{"compound": "B1 CdSe", "system": "+1.5% uniaxial strain along [001]", "method": "OFR2", "density of states within about 0.2 eV of the Fermi energy [states/eV per atom]": 0.251, "mean magnitude of the group velocity on the Fermi surface [10⁵ m/s]": 3.548, "strain energy E_s [meV atom⁻¹]": 1.208, "σ (uniaxial, tension positive) [GPa]": 1.414}
{"compound": "VCrFe4Pt18", "space_group": "I4/mmm", "system": "-1.6% biaxial strain in the (001) plane", "method": "PBEsol", "remark": "not the ground state", "volume per atom [Å3/atom]": 14.2}
{"compound": "YBiO4", "space_group": "I41/amd", "system": "on the lattice of YVO4", "method": "PBEsol", "directionally averaged hole effective mass (harmonic mean) [m₀]": 0.341}
{"compound": "trigonal BeMn2Se2Te", "space_group": "P3m1", "method": "SCAN0", "remark": "not the ground state", "calculated energy gap [eV]": 2.99}
{"compound": "Ir5CoAl4", "space_group": "P4/mmm", "system": "-0.5% biaxial strain in the (001) plane", "method": "PBEsol+DMFT", "max. long-lived d moment (PM state) [Bohr magnetons]": 1.834, "largest instantaneous d-shell moment m_inst [Bohr magnetons]": 2.024}
{"compound": "hexagonal Hf2OsAl3", "space_group": "P6_3/mmc", "method": "HSE06", "elastic modulus C33 [GPa]": 324.9, "elastic modulus C44 [GPa]": 126.3, "VRH Poisson's ratio": 0.240, "longitudinal acoustic velocity (polycrystalline average) [km/s]": 5.412, "transverse elastic wave velocity in the polycrystal [km/s]": 3.165, "θ_D from the mean sound velocity [K]": 408.9}
{"compound": "Hf2Co6B", "space_group": "Fm-3m", "system": "+1.5% biaxial strain in the (001) plane", "method": "PBEsol", "volume per atom [Å3/atom]": 11.6}
{"compound": "rhombohedral YClAt2", "space_group": "R3m", "method": "HSE06+D3", "calculated smallest valence-to-conduction band gap at the same k-point [eV]": 2.762, "directionally averaged hole effective mass (harmonic mean) [m₀]": 0.536}